First-principles data

LaLuSe3 [No. 11] by PBEsol+D3(BJ) (remark: doubtful: it relaxed to a cell whose proportions differ from the given one's by over 8%) → formation energy from the elements -1.9 eV atom⁻¹
Cu2NF [No. 115] by DFT (PBE) → formation energy from the elements -0.1 eV atom⁻¹
NbReS2Se2 [P3m1] by DFT-LDA → formation energy from the elements -0.7 eV atom⁻¹
2H-WTe2 [No. 194] by PET-OMAD-S (machine-learned potential) (remark: doubtful: it includes the strain energy of another functional's geometry) → formation energy from the elements -0.1 eV atom⁻¹; vs observed: WTe2 (Pmn21): formation enthalpy = -38 kJ/mol (single crystal, 298.15 K, fluorine combustion calorimetry)